Task: estimate the hybrid DFT (HSE06) result for S_N-Si_Al in w-AlN (charge +1, spin 1/2, about Cs symmetry, nucleus: Al with 4 N at 1.88 to 1.94 Å, 2.65 Å from the atom with the most spin, mean of 2 alike) (remark: the isotropic part lacks core polarization).
Answer: isotropic ²⁷Al HFCC -12.8 MHz and ²⁷Al anisotropic hyperfine constant b (A∥ = a + 2b) 5.38 MHz